r2SCAN-D4/SMD//B3LYP-D4 gives the aqueous cleavage of the Ge-S bond of Ge(OH)3-SGeH3 (a cluster model of sulfur-passivated germanium) by HF (associative pathway, 3 additional explicit waters, etchant concentration 1 mol/L) (remark: this method missed its lab check; a lower path may exist) a Gibbs energy barrier at 25 °C (largest rise from the reactants or any minimum reached first) of 63.9 kJ/mol and a log10 of the Eyring rate per bond in s⁻¹ (25 °C, 1 mol/L of etchant) of 1.6. ωB97M-V/SMD//B3LYP-D4 predicts that the attack of aqueous HF on GeH2(SiH3)–H (molecular model of SiGe) with Ge–H bond rupture (adduct-free direct pathway, 1 M etchant, 3 added explicit waters) (remark: this method missed its lab check; ωB97M-V's barriers for Ge and SiGe are far above those from measured etch rates) has a Gibbs energy barrier at 25 °C (largest rise from the reactants or any minimum reached first) of 146.3 kJ/mol, a log10 of the Eyring rate per bond in s⁻¹ (25 °C, 1 mol/L of etchant) of -12.8 and a log10 of the second-order Eyring rate constant per bond in L mol⁻¹ s⁻¹ (25 °C, dilute limit) of -12.8. PBE0-D3(BJ)/SMD//B3LYP-D4 predicts that the aqueous cleavage of the Si-C bond of Si(OH)3-CH2OH (a cluster model of a low-k film, as made or after a plasma) by HF (associative pathway, 3 additional explicit waters, etchant concentration 1 mol/L) (remark: this method missed its lab check) has a Gibbs energy barrier at 25 °C (largest rise from the reactants or any minimum reached first) of 147.4 kJ/mol and a log10 of the Eyring rate per bond in s⁻¹ (25 °C, 1 mol/L of etchant) of -13.0. LC-ωPBE-D3(BJ)/SMD//B3LYP-D4 predicts that aqueous Si-O scission with HCl as the etching species (Si(OSiH3)(OH)2-OSiH3 cluster for SiO2) (3 more waters included explicitly, 1 mol dm⁻³ etchant with its components already associated, proceeds associatively) (remark: this method missed its lab check) has a Gibbs energy barrier at 25 °C (largest rise from the reactants or any minimum reached first) of 89.2 kJ/mol and a log10 of the Eyring rate per bond in s⁻¹ (25 °C, 1 mol/L of preassociated etchant) of -2.8. LC-ωPBE-D3(BJ)/SMD//B3LYP-D4 gives the silicon nitride wet-etch step in which two HF molecules cleave the Si-N bond of the model cluster Si(NHSiH3)2F-NHSiH3 in water (associative alternative to the most favorable pathway found, 1 M etchant as a preformed complex, 3 added explicit waters) (remark: this method missed its lab check; ωB97M-V's Si-N barriers are far below those from measured etch rates) a Gibbs energy barrier at 25 °C (largest rise from the reactants or any minimum reached first) of 49.7 kJ/mol. ωB97M-V/C-PCM//B3LYP-D4 predicts that the aqueous cleavage of the Si-O bond of Si((CH2)3NH2)(OH)2-OSiH3 (a cluster model of a low-k film or a silane's monolayer) by HF (associative pathway, 3 additional explicit waters, etchant concentration 1 mol/L) (remark: this method missed its lab check) has a Gibbs energy barrier at 25 °C (largest rise from the reactants or any minimum reached first) of 52.8 kJ/mol and a log10 of the Eyring rate per bond in s⁻¹ (25 °C, 1 mol/L of etchant) of 3.5. ωB97M-V/SMD//B3LYP-D4 gives the Si(OH)-NH + HF2⁻ reaction (aq, Si–N cleavage, corner site of the Si4(NH)6 cage model of silicon nitride, other corners bearing H) (adduct-free direct pathway, 1 M etchant, 3 added explicit waters) (remark: this method missed its lab check; ωB97M-V's Si-N barriers are far below those from measured etch rates) a Gibbs energy barrier at 25 °C (largest rise from the reactants or any minimum reached first) of 37.0 kJ/mol, a log10 of the Eyring rate per bond in s⁻¹ (25 °C, 1 mol/L of etchant) of 6.3 and a log10 of the second-order Eyring rate constant per bond in L mol⁻¹ s⁻¹ (25 °C, dilute limit) of 6.3. PBE0-D3(BJ)/SMD//B3LYP-D4 predicts that the aqueous cleavage of the Si-N bond of Si(OSi(OH)3)(OH)2-NHSiH3 (a cluster model of nitride with silica on it) by HF2⁻ (associative pathway, 3 additional explicit waters, etchant concentration 1 mol/L) (remark: this method missed its lab check; ωB97M-V's Si-N barriers are far below those from measured etch rates) has a Gibbs energy barrier at 25 °C (largest rise from the reactants or any minimum reached first) of 41.4 kJ/mol and a log10 of the Eyring rate per bond in s⁻¹ (25 °C, 1 mol/L of etchant) of 5.5. PBE0-D3(BJ)/SMD//B3LYP-D4 gives the aqueous cleavage of the Si-N bond of Si(NH2)F2-NH2 (a cluster model of silicon nitride) by water (3 further explicit waters, in pure water, associative path) (remark: this method missed its lab check; ωB97M-V's Si-N barriers are far below those from measured etch rates) a Gibbs energy barrier at 25 °C (largest rise from the reactants or any minimum reached first) of 34.5 kJ/mol and a log10 of the Eyring rate per bond in s⁻¹ (25 °C, in pure water) of 6.7. r2SCAN-D4/SMD//B3LYP-D4 predicts that the aqueous cleavage of the Si-Si bond of SiH2(SiH3)-SiH3 (a cluster model of silicon) by acid hydrolysis with H3O⁺ (3 further explicit waters, etchant at 1 mol/L, direct path with no adduct) (remark: this method missed its lab check; probably too high, as the hydronium must stay beside the bond) has a Gibbs energy barrier at 25 °C (largest rise from the reactants or any minimum reached first) of 168.4 kJ/mol and a log10 of the Eyring rate per bond in s⁻¹ (25 °C, 1 mol/L of etchant) of -16.7. LC-ωPBE-D3(BJ)/SMD//B3LYP-D4 predicts that the aqueous cleavage of the Si-O bond of Si(CH=CH2)(OH)2-OSiH3 (a cluster model of a low-k film or a silane's monolayer) by HF with H3O⁺ (associative alternative to the most favorable pathway found, 1 M etchant as a preformed complex, 3 added explicit waters) (remark: this method missed its lab check) has a Gibbs energy barrier at 25 °C (largest rise from the reactants or any minimum reached first) of 70.5 kJ/mol. ωB97M-V/SMD//B3LYP-D4 predicts that the aqueous cleavage of the Sn-O bond of Sn(OH)3-OSn(OH)2CH3 (a cluster model of a tin-oxo resist) by H3PO4 (3 further explicit waters, etchant at 1 mol/L, an alternative to the lowest path found, a path on which the metal first binds the new group) (remark: this method missed its lab check; rough, as a constrained structure stands in for a saddle; the metal has fewer neighbors than in many solids, so may react far more easily than its film; the metal may hold too few waters; ωB97M-V's barriers on metals are below measured ones; forms with a further bridge, which can be much lower, were left out) has a Gibbs energy barrier at 25 °C (largest rise from the reactants or any minimum reached first) of 52.2 kJ/mol. r2SCAN-D4/SMD//B3LYP-D4 predicts that the aqueous cleavage of the Si-N bond of Si(NH2)F2-N(SiH3)2 (a cluster model of silicon nitride) by HF with H3O⁺ (3 further explicit waters, etchant at 1 mol/L, its parts already together, associative path) (remark: this method missed its lab check; probably overstates the barrier, as another protonated group would leave first; ωB97M-V's Si-N barriers are far below those from measured etch rates) has a Gibbs energy barrier at 25 °C (largest rise from the reactants or any minimum reached first) of 30.2 kJ/mol and a log10 of the Eyring rate per bond in s⁻¹ (25 °C, 1 mol/L of preassociated etchant) of 7.5. ωB97M-V/C-PCM//B3LYP-D4 predicts that water-induced Si–O bond rupture facilitated by aqueous H3PO4 in the organosilicate low-k model compound Si(OSiH3)2(CH3)-OSiH3 (associative pathway, 3 additional explicit waters, etchant concentration 1 mol/L) (remark: this method missed its lab check) has a Gibbs energy barrier at 25 °C (largest rise from the reactants or any minimum reached first) of 117.5 kJ/mol and a log10 of the Eyring rate per bond in s⁻¹ (25 °C, 1 mol/L of etchant) of -7.8. LC-ωPBE-D3(BJ)/SMD//B3LYP-D4 predicts that the aqueous Ge–O bond-breaking reaction between H2O and Ge(OH)2F-OSiH3 (a molecular model of the oxide of SiGe) (3 additional explicit water molecules, pure water, associative mechanism) (remark: this method missed its lab check) has a Gibbs energy barrier at 25 °C (largest rise from the reactants or any minimum reached first) of 29.9 kJ/mol and a log10 of the Eyring rate per bond in s⁻¹ (25 °C, in pure water) of 7.6. DLPNO-CCSD(T)/CBS//B3LYP-D4 plus ωB97M-V/SMD solvation predicts that the aqueous-phase oxidation of Si(SiH3)2(OH)-SiH3 (a model cluster for silicon) by HO2⁻ at the Si-Si bond (1 further explicit water, etchant at 1 mol/L, an alternative to the lowest path found, multistep oxidation) (remark: this method missed its lab check; the vibrations don't confirm a saddle; with so few waters the separated reactants lie too high, so the etchant seems too reactive) has a Gibbs energy barrier at 25 °C (largest rise from the reactants or any minimum reached first) of 43.9 kJ/mol.